Computed values

compound & symmetry & functional & remark & theoretical band gap [eV] & measured \\
\hline
Zr₆SnO₂F₂₂ & P6₃mc & HSE06 & - & 6.2 & - \\
Ca₄GeN₄ & P-1 & HSE06 & - & 2.6 & - \\
ordered CaGa₁.₅Al₂.₅ & P-4m2 & r2SCAN & - & 0.0 & - \\
orthoferrite samarium ferrite & - & r2SCAN+U & 4f levels left out & 2.7 & optical gap 2.06 eV \\